DFT results

Q: What does DFT-PBEsol give for Cs2Rb2K3NaS4 (No. 42)?
A: The bulk modulus is 17 GPa.

Task: estimate the DFT-PBEsol result for InGa2AsSb2 (I-4m2).
Answer: bulk modulus 52 GPa

Task: estimate the DFT-PBEsol result for Sr2TiNbO6 (No. 87).
Answer: bulk modulus 179 GPa

Task: estimate the PET-OMAD-S (machine-learned potential) result for quartz (silicon dioxide) (No. 154).
Answer: bulk modulus 34 GPa
As measured, it has a bulk modulus of 36.6 GPa (quartz).

Q: What does DFT-PBEsol give for Cd4S3O (No. 8)?
A: The bulk modulus is 65 GPa.

Task: estimate the optPBE-vdW result for MnFe2Ru (No. 139).
Answer: bulk modulus 280 GPa

Task: estimate the DFT-PBEsol result for In4GaAsP4 (R3m).
Answer: bulk modulus 66 GPa

Q: What does SevenNet-l3i5 (machine-learned potential) give for Li6NO5I (No. 216)?
A: The bulk modulus is 53 GPa.

Task: estimate the PET-MAD-S 1.6 (machine-learned potential) result for Ba4AgAu3Sb4 (No. 5).
Answer: bulk modulus 47 GPa

Task: estimate the DFT-PBEsol result for YSc3Al2N6 (No. 10).
Answer: bulk modulus 208 GPa

Task: estimate the hybrid DFT (HSE06) result for La2LiCuSi2 (No. 187).
Answer: bulk modulus 71 GPa

Q: What does PET-OMAD-S (machine-learned potential) give for MgZn2SSe2 (I-4m2)?
A: The bulk modulus is 60 GPa.

Task: estimate the DFT-PBEsol result for KLiHgS2 (No. 119).
Answer: bulk modulus 28 GPa

Task: estimate the DFT (r2SCAN) result for In2HgTe2 (P21/m).
Answer: bulk modulus 33 GPa

Q: What does DFT-PBEsol give for Ta2Fe2Ir3Rh (No. 69)?
A: The bulk modulus is 286 GPa.

Task: estimate the DFT (LDA) result for KAsS2 (No. 164).
Answer: bulk modulus 54 GPa

Q: What does SevenNet-0 (machine-learned potential) give for BaZnGa2Ge (I-4m2)?
A: The bulk modulus is 43 GPa.

Q: What does PET-OMAD-S (machine-learned potential) give for K4Li4SeS3 (No. 107)?
A: The bulk modulus is 28 GPa.

Q: What does DFT-PBEsol give for PbCdSSe (No. 156)?
A: The bulk modulus is 49 GPa.

Task: estimate the MACE-MPA-0 (machine-learned potential) result for Ba2SrCa (F-43m).
Answer: bulk modulus 11 GPa

Task: estimate the PET-OMat-S (machine-learned potential) result for Cs2Rb2Au2HCl (P2/m).
Answer: bulk modulus 10 GPa

Task: estimate the HSEsol result for Zr2MoAu (P4/mmm).
Answer: bulk modulus 157 GPa

Q: What does PET-OMat-S (machine-learned potential) give for FeCdSn2SbAs3 (No. 8) (remark: not the ground state)?
A: The bulk modulus is 44 GPa.

Q: What does hybrid DFT (HSE06) give for Ta5Nb (No. 123)?
A: The bulk modulus is 200 GPa.